First-principles data

| crystal | symmetry | case | method | remark | result |
|---|---|---|---|---|---|
| monoclinic LiMnF$_{4}$(010) slab | #14 | slab thickness = 4.6 Å | r2SCAN | - | largest spin moment on one atom 3.358 μB |
| Zn2VO4 | Imma | - | BEEF-vdW | - | largest spin moment on one atom 0.993 μB |
| cubic CmPd$_{3}$ | #221 | - | PBEsol | - | largest spin moment on one atom 6.611 μB |
| rhombohedral CrMoF$_{6}$ | #148 | neutral molybdenum-on-chromium antisite (Mo$_\text{Cr}$), simulation box of 32 atoms | HSE06 | - | largest spin moment on one atom 2.437 μB |
| CsGdTe4 | P4/nbm | - | PBEsol | - | largest spin moment on one atom 6.963 μB |
| tetragonal ordered Hf$_{0.8}$Zr$_{0.2}$Co | #123 | - | HISS | - | largest spin moment on one atom 1.728 μB |
| monoclinic SrVO$_{3}$ | #11 | - | r2SCAN | - | largest spin moment on one atom 0.808 μB |
| monoclinic CuZrF$_{6}$(100) slab | #12 | slab thickness = 8.6 Å | r²SCAN+rVV10 | - | largest spin moment on one atom 0.812 μB |
| cubic GdAlF$_{6}$ | #225 | - | r2SCAN | - | largest spin moment on one atom 6.912 μB |
| MnTeMoO$_{6}$ | - | 2D slab | optPBE-vdW | - | largest spin moment on one atom 4.421 μB |
| rhombohedral LiMnCl$_{3}$ | #148 | - | WC | - | largest spin moment on one atom 4.355 μB |
| U3Pd3Sb4 | I-43d | - | PBEsol | - | largest spin moment on one atom 1.919 μB |
| tetragonal MnAlSi(110) slab | #107 | slab thickness = 8.5 Å | vdW-DF-C09 | - | largest spin moment on one atom 2.016 μB |
| tetragonal Ag$_{2}$MnGeS$_{4}$ | #82 | - | PBEsol | - | largest spin moment on one atom 3.985 μB |
| lukechangite-(Ce) (Na$_{3}$Ce$_{2}$C$_{4}$O$_{12}$F) | - | - | PBEsol+SOC | - | largest spin moment on one atom 0.896 μB; largest orbital moment on one atom, in size 1.072 μB |
| monoclinic H$_{4}$MnO$_{2}$Cl$_{2}$ | #12 | neutral hydrogen-site vacancy (V$_\text{H}$), simulation box of 36 atoms | PBEsol | not the ground state; doubtful: two programs disagree under PBEsol | largest spin moment on one atom 4.459 μB |
| orthorhombic LuVO$_{3}$(100) slab | #62 | slab thickness = 5.5 Å | r2SCAN | doubtful: the result may have an error that comes from the set-up or the analysis | largest spin moment on one atom 1.519 μB |
| orthorhombic Al$_{4}$CO$_{4}$ | #36 | niobium incorporated on the aluminum sublattice (Nb$_\text{Al}$) (site 3 of 3), 6.25% Nb-doped | HISS | doubtful: differences from other cells or methods may come from unequal k-meshes, smearings or other settings | largest spin moment on one atom 0.923 μB |
| L12 Pu$_{3}$Ga(111) slab | - | slab thickness = 7.7 Å | PBEsol | not the ground state; doubtful: differences from other cells or methods may come from unequal k-meshes, smearings or other settings | largest spin moment on one atom 5.162 μB |
| monoclinic MgVI$_{4}$ | #10 | 2D slab, 2-layer | HISS | - | largest spin moment on one atom 2.836 μB |
| HfVO4 | P21/c | (010) surface, 7.7 Å film | HISS | - | largest spin moment on one atom 1.604 μB |
| Li7TaO6 | R3 | Ge substituting for Li (site 1 of 3), 1 in 14 | PBEsol | doubtful: two programs disagree under PBEsol | largest spin moment on one atom 0.497 μB |
| orthorhombic FeSeO$_{4}$(100) slab | #31 | slab thickness = 11.9 Å | r2SCAN | not the ground state | largest spin moment on one atom 3.534 μB |
| AgMnBr3 | C2/m | (110) surface, 11.5 Å film | HISS | doubtful: the result may have an error that comes from the set-up or the analysis | largest spin moment on one atom 4.704 μB |